Simulation summary

We ran r2SCAN on Fe3Zn13 [Amm2] and found that its highest spin moment in any atom-centred sphere is 2.75 μ_B.

When orthorhombic RbK₂CdF₅ [Immm] is calculated with r2SCAN, the average net Bader charge per Rb atom is 0.91 e, the average net Bader charge per K atom is 0.88 e, the average net Bader charge per Cd atom is 1.46 e and the average net Bader charge per F atom is -0.83 e.

When orthorhombic Pd₇Pt₂Ga₂ [Imm2] is calculated with r2SCAN, the shortest Pd–Ga distance is 2.55 angstrom, the shortest Pt–Ga distance is 2.65 angstrom, the shortest Pd–Pt distance is 2.71 angstrom and the Pd–Pd nearest-neighbor distance is 2.72 angstrom.

When tetragonal Rh₅Ir₄Cu [P4/mmm] is calculated with r2SCAN, the mean Rh Bader volume is 13.4 Å3, the mean Ir Bader volume is 14.8 Å3 and the mean Cu Bader volume is 10.9 Å3.

When triclinic LuPS₄ [P-1] is calculated with r2SCAN+rVV10, the in-plane conduction-band effective mass is 0.68 m_e, the electron DOS mass m_de is 1.5 m_e, the CB effective density of states at room temperature is 4.8e+19 cm^-3, the energy difference between the first and second conduction bands is 0.59 eV, the effective mass of holes is 1.7 m_e and the hole eff. mass (in-plane) is 1.7 m_e.

We ran r2SCAN+U on Mg2NiWO6 [R3] and found that its ab-plane effective electron mass is 4.7 m_e and its electron effective mass along [001] is 3.6 m_e.

When SiNF [Pmn21] is calculated with r2SCAN+rVV10, the average net Bader charge per Si atom is 3.26 e, the average net Bader charge per N atom is -2.39 e and the average net Bader charge per F atom is -0.87 e.

When monoclinic C₁₀H₁₀ClNO₃ [P2₁] is calculated with r2SCAN+rVV10, the volume per atom is 9 Å^3/atom.

When monoclinic Rb₃La₂HoTe₆ [C2/m] is calculated with r2SCAN+rVV10 (remark: 4f levels left out), the convex hull distance ΔE_hull is 6 meV atom⁻¹ and the theoretical density is 5.19 g/cm^3.

When Ca2PdIn3 [Pmm2] is calculated with r2SCAN, the shortest Pd–In distance is 2.72 angstrom, the In–In nearest-neighbor distance is 2.86 angstrom, the shortest Ca–In distance is 3.19 angstrom and the shortest Ca–Pd distance is 3.20 angstrom.

When monoclinic KMn(CO₃)(PO₄) [P2₁] is calculated with r2SCAN+U, the electron effective mass along b is 1.1 m_e.

We ran r2SCAN on tetragonal Sm₂Ru₃Si₅ [P4/mnc] and found that its average net Bader charge per Sm atom is 1.51 e, its average net Bader charge per Ru atom is -0.96 e and its average net Bader charge per Si atom is -0.02 e.

We ran r2SCAN on Tl2Al2O(PO4)2 [P-1] and found that its mean Tl Bader volume is 31.5 Å3, its mean Al Bader volume is 3.5 Å3, its mean P Bader volume is 2.7 Å3 and its mean O Bader volume is 17.2 Å3.

When tetragonal NbB₂ [I4₁/amd] is calculated with r2SCAN, the calculated energy gap is 0.0 eV. Experimentally, NbB2 (phase not stated) has a band gap of 0 eV (metallic, no gap).

We ran r2SCAN+U on orthorhombic BiMn₂OsO₈ [Cmmm] and found that its ρ × λ (worst axis) is 57.0 ×10⁻¹⁶ Ω m².

When monoclinic C₁₂H₁₂Cl₂GaN [P2₁] is calculated with r2SCAN+rVV10, the m_h* at 12° from [101] is 21 m_e.

When triclinic Li₂TeO₃ [P-1] is calculated with r2SCAN+rVV10, the calculated direct gap E_g,dir with spin-orbit coupling included is 3.98 eV.

When orthorhombic CsMoSbO₆ [Ima2] is calculated with r2SCAN, the hole effective mass along the b axis is 2.5 m_e, the a-axis hole mass m_h,a is 2.5 m_e and the hole eff. mass (c direction) is 4.9 m_e.

When monoclinic C₁₂H₁₄CaN₈ [P2₁/c] is calculated with r2SCAN+rVV10, the stiffness matrix element C44 is 11.0 GPa, the stiffness matrix element C55 is 5.4 GPa, the stiffness matrix element C66 is 5.2 GPa, the stiffness matrix element C15 is 2.4 GPa, the stiffness matrix element C25 is 0.5 GPa and the stiffness matrix element C35 is -4.3 GPa.

When Rb2GdScS4 [P-3m1] is calculated with r2SCAN+rVV10, the ab-plane effective electron mass is 0.74 m_e and the electron effective mass along [001] is 1.4 m_e.

We ran r2SCAN on orthorhombic ScSi [Pnma] and found that its ρ × λ (worst axis) is 40.2 ×10⁻¹⁶ Ω m².

We ran r2SCAN+rVV10 on AlAsS3 [C2/m] and found that its hole effective mass along the b axis is 0.38 m_e, its m_h* at 17° from [10−1] is 3.0 m_e and its m_h* at 17° from [101] is 11 m_e.

We ran r2SCAN on MgTiO3 [P-1] and found that its stiffness matrix element C44 is 20.7 GPa, its stiffness matrix element C55 is 39.4 GPa, its stiffness matrix element C66 is 45.3 GPa, its stiffness matrix element C14 is -14.5 GPa, its stiffness matrix element C15 is -8.4 GPa and its stiffness matrix element C16 is 20.9 GPa.

We ran r2SCAN on orthorhombic La₆Ga₂Sn [Immm] and found that its total m_s (with SOC) is 0.67 μB per formula unit.

We ran r2SCAN+rVV10 on Tl3LaPr2Te6 [C2/m] and found that its hole effective mass perpendicular to the ab plane is 0.22 m_e, its a-axis hole mass m_h,a is 0.27 m_e and its hole effective mass along the b axis is 0.27 m_e.

We ran r2SCAN+rVV10 on K2SeBr6 [Fm-3m] and found that its ratio of bulk to shear moduli (K/G) is 1.98, its longitudinal wave speed c_L is 2.88 km s⁻¹, its transverse elastic wave velocity v_t is 1.58 km s⁻¹, its average sound velocity is 1.76 km s⁻¹, its θ_D is 167 K and its minimum lattice thermal conductivity is 0.34 W/(m K).

We ran r2SCAN on orthorhombic Y₂Zn₃Si [Pmm2] and found that its ΔH_f is -0.6 eV atom⁻¹.

We ran r2SCAN on orthorhombic IrGaAl₂ [Cmcm] and found that its shortest Ir–Ga distance is 2.50 angstrom and its shortest Ir–Al distance is 2.54 angstrom.

When trigonal ordered Mg₀.₈Cd₀.₂S [P3m1] is calculated with r2SCAN, the electron DOS mass m_de is 0.43 m_e, the CB effective density of states at room temperature is 7.1e+18 cm^-3, the energy difference between the first and second conduction bands is 0.57 eV, the effective mass of holes is 1.2 m_e, the hole density-of-states effective mass is 1.6 m_e and the effective density of states in the valence band at room temperature is 5.3e+19 cm^-3.

We ran r2SCAN+rVV10 shifted to the HSE06 gap on CdZnSn2As4 [I-4] and found that its calculated onset–gap separation (E_onset − E_gap) is 0.06 eV, its direct absorption edge (α = 10 μm⁻¹) is 1.80 eV, its direct absorption coefficient at 589 nm is 23 per μm and its ideal solar cell efficiency for a 0.5 μm thick absorber with direct absorption only is 14.3 %.

When orthorhombic AcH(CN₂) [Cmcm] is calculated with HSE06, the calculated energy gap is 4.6 eV.

We ran r2SCAN+rVV10 shifted to the HSE06 gap on BaPrAgSe2S [Cmcm] (remark: 4f levels left out) and found that its calculated onset–gap separation (E_onset − E_gap) is 0.49 eV, its direct absorption edge (α = 10 μm⁻¹) is 3.38 eV, its direct absorption coefficient at 589 nm is 0.00 per μm and its ideal solar cell efficiency for a 0.5 μm thick absorber with direct absorption only is 8.3 %.